Calculated properties

An Os_Ge center in rutile GeO2 (space group P42/mnm, tetragonal) (net spin 3 μB at charge +1 and 2 μB at charge 0) was studied in DD-r²SCAN (remark: the spin is unsure; such values missed their lab check), where its PL FWHM (0 K, electron capture, initial charge +1) equals 0.56 eV and its emission FWHM at 0 K for hole capture in charge state 0 equals 0.55 eV.

Within DFT-HSE06, Au on Zr's site in monoclinic ZrO2 (space group P21/c) (net spin 1 μB at charge -2 and 0 μB at charge -3, in a metastable form at charge -3) (remark: the host also self-traps holes; such values missed their lab check) is found to have an emission FWHM at 0 K for hole capture in charge state -3 of 0.50 eV.

The S_C-V_C associate in 4H-SiC (on the hexagonal site of C and the quasi-cubic site of C, net spin 1 μB at charge +3 and 0 μB at charge +2) was studied in DFT-r2SCAN (remark: the pair isn't bound at some charges; such values missed their lab check), where its PL FWHM (0 K, electron capture, initial charge +3) equals 0.40 eV.

The In_Ga-V_Ga associate in wurtzite GaN (space group P63mc, hexagonal) (net spin 3 μB at charge 0 and 2 μB at charge -1) was studied in DFT-r2SCAN (remark: the spin is unsure; such values missed their lab check), where its PL FWHM (0 K, electron capture, initial charge 0) equals 0.31 eV and its emission FWHM at 0 K for hole capture in charge state -1 equals 0.32 eV.

Within DFT-r2SCAN, the N_O-Ta_Hf associate in baddeleyite-type HfO2 (on the O site with 3 Hf neighbours at a mean 2.08 Å, net spin 1 μB at charge +3 and 0 μB at charge +2, in a metastable form at charge +2) (remark: one charge is never the lowest (negative U); the pair isn't bound at some charges; such values missed their lab check) is found to have a PL FWHM (0 K, electron capture, initial charge +3) of 0.53 eV.

Within HISS, a N_O center in θ-Al2O3 (space group C2/m, monoclinic) (on the O site with 3 Al neighbours at a mean 1.83 Å, net spin 1 μB at charge +2 and 0 μB at charge +1, in a metastable form at charge +1) (remark: such values missed their lab check) is found to have a PL FWHM (0 K, electron capture, initial charge +2) of 0.70 eV.

Mg on Si's site next to Si on N's site in β-Si3N4 (space group P63/m) (on the N site with 3 Si neighbours at a mean 1.73 Å, net spin 1 μB at charge 0 and 0 μB at charge -1, in a metastable form at charge -1) was studied in DD-r²SCAN (remark: such values missed their lab check), where its PL FWHM (0 K, electron capture, initial charge 0) equals 0.55 eV and its emission FWHM at 0 K for hole capture in charge state -1 equals 0.56 eV.

Ge on Si's site next to interstitial Na in alpha-quartz SiO2 (space group P3221) (net spin 1 μB at charge 0 and 0 μB at charge -1, in a metastable form at charge -1) was studied in DD-r²SCAN (remark: one charge is never the lowest (negative U); such values missed their lab check), where its PL FWHM (0 K, electron capture, initial charge 0) equals 0.73 eV and its emission FWHM at 0 K for hole capture in charge state -1 equals 0.71 eV.